{"formula": "ordered CoGe0.5Si0.5", "sg": "P21", "case": "uniaxially strained by -1.5% along [100]", "xc": "MACE-MPA-0+D3(BJ) (machine-learned potential)", "energy relative to the unstrained cell [meV/atom]": 2.514, "uniaxial stress, positive in tension [GPa]": -4.902}
{"formula": "NiCu", "sg": "C2/m", "case": "-1.2% uniaxial strain along [010]", "xc": "EAM (force field)", "energy relative to the unstrained cell [meV/atom]": 1.109, "uniaxial stress, positive in tension [GPa]": -2.666}